Computed values

At the WC level, TaAu intermetallic (P4/nmm) ((2,2) superlattice) shows an average DOS within approximately ±0.4 eV of the Fermi level of 0.847 states/eV per atom.
At the DFT (r2SCAN) level, HfN$_2$OZr (I4mm) shows a lattice parameter along the a axis of 3.996 Å, a unit-cell edge length c of 10.95 Å, a density of 5.961 g cm⁻³, an average distance from each atom to its closest neighbor of 2.023 Å, a minimum distance from Hf to its nearest neighbors of 1.937 Å and a longest center-to-vertex distance in the Hf coordination polyhedron of 2.138 Å.
At the optB88-vdW level, Cu$_3$SSe$_2$TaTe (Cm) shows a volume of 23.7 Å^3/atom.
At the DFT-PBEsol level, the rubidium yttrium indium sulfide RbY$_2$InS$_4$ (P-6m2) shows a static k value of 17.2.
According to DFT-PBEsol, VW2C2N (Amm2) has an electrical resistivity at 300 K of 16.9 μΩ-cm.
According to DFT (r2SCAN), the silver titanium telluride Ag$_4$TiTe$_4$ (I-42m) (ε$_{biax}$ = -4.5% in the (110) plane) has a volume of 28.0 Å^3/atom.
At the optB88-vdW level, the lanthanum copper carbide LaCuC$_2$ (Cmcm) (remark: doubtful: it includes the strain energy of another functional's geometry) shows a formation energy per atom of -0.02 eV/atom.
According to DFT (LDA), Y$_3$Ir$_2$Zn intermetallic (P4/mmm) has a formation energy per atom of -0.69 eV/atom.